First-principles data

When ordered Cd0.5Zn0.5Te (P3m1) (-1% uniaxial strain along [11-20]) is calculated with PBE, the a is 4.512 Å, the length of lattice vector c is 7.470 Å, the ρ is 5.498 g/cm^3, the average nearest-neighbor distance is 2.725 Å, the minimum first-shell coordination distance d_min of Te is 2.680 Å and the largest Te–ligand distance in the first coordination shell is 2.854 Å.